Computed values

Zn$_{2}$In$_{2}$O$_{5}$ (P6$_{3}$/mmc, No. 194); r2SCAN meta-GGA; NLO coefficient d$_{powder}$ 0.00 pm/V; maximum second-order NLO coefficient d for co-polarized fundamental and SH waves 0.00 pm/V
BaSF$_{6}$ (C2, No. 5); r2SCAN meta-GGA; NLO coefficient d$_{powder}$ 2.29 pm/V; maximum second-order NLO coefficient d for co-polarized fundamental and SH waves 4.05 pm/V; Miller's ratio 0.790 pm/V
dugganite-type Pb$_{3}$Zn$_{3}$V$_{2}$TeO$_{14}$; r2SCAN meta-GGA; NLO coefficient d$_{powder}$ 4.00 pm/V; maximum second-order NLO coefficient d for co-polarized fundamental and SH waves 5.80 pm/V; Miller's ratio 0.124 pm/V
Sr$_{3}$La(CN$_{2}$)$_{2}$F$_{5}$ (Cm, No. 8); r2SCAN meta-GGA; NLO coefficient d$_{powder}$ 1.69 pm/V; maximum second-order NLO coefficient d for co-polarized fundamental and SH waves 2.87 pm/V; Miller's ratio 0.194 pm/V